Calculated properties

Within DFT (r2SCAN), the (110) surface of Ca2NiCu in Fm-3m (no spin) is found to have an E_surf of 0.68 J m⁻².